DFT (r2SCAN) run on ordered Cd0.5Hg0.25Zn0.25Se (space group Imm2, #44) finished: volume = 27.4 Å³ per atom
DFT (r2SCAN) run on ordered AlP0.2As0.6Sb0.2 (space group C2, #5), C2 order with 50% unlike pairs finished: electron effective mass = 0.37 m₀
MS-B86bl run on BiO2 (space group P4_2/mnm, #136), started as rutile finished: formation enthalpy = -0.78 eV atom⁻¹
DFT (r2SCAN) run on antifluorite Li2Se (space group Fm-3m, #225) finished: incompressibility = 35 GPa